1. orthorhombic InSc<sub>3</sub>S<sub>6</sub> (space group Fdd2): HSE06 with spin-orbit coupling excess of the least direct gap over the band gap by HSE06 with spin-orbit coupling 0.00 eV, narrowing of HSE06's band gap by spin-orbit coupling 0.02 eV